{"compound": "β-beryllium monoxide", "method": "Tersoff (force field)", "energy difference ΔE with respect to the wurtzite phase [meV per atom]": 162.8}
{"compound": "ZnTe", "space_group": "F-43m", "method": "rSCAN", "remark": "doubtful: it includes the strain energy of another functional's geometry", "energy difference ΔE with respect to the wurtzite phase [meV per atom]": -5.91}
{"compound": "rock-salt ZnO", "space_group": "Fm-3m", "method": "rSCAN", "energy difference ΔE with respect to the wurtzite phase [meV per atom]": 118.3}
{"compound": "B1 carborundum", "method": "revPBE", "remark": "doubtful: it includes the strain energy of another functional's geometry", "energy difference ΔE with respect to the wurtzite phase [meV per atom]": 754.1}
{"compound": "zinc blende cadmium(II) selenide", "method": "Stillinger-Weber (force field)", "energy difference ΔE with respect to the wurtzite phase [meV per atom]": 0.00}
{"compound": "cadmium(II) telluride (CdTe)", "method": "MACE-MPA-0 (machine-learned potential)", "energy difference ΔE with respect to the wurtzite phase [meV per atom]": 2.01}
{"compound": "cadmium monosulfide (CdS)", "space_group": "P6₃/mmc, No. 194", "method": "PET-OMat-S (machine-learned potential)", "energy difference ΔE with respect to the wurtzite phase [meV per atom]": 179.5}
{"compound": "zinc monoselenide (ZnSe)", "method": "LAK", "energy difference ΔE with respect to the wurtzite phase [meV per atom]": -4.78}
{"compound": "BN", "space_group": "P63/mmc", "method": "GFN1-xTB (tight binding)", "energy difference ΔE with respect to the wurtzite phase [meV per atom]": 1956}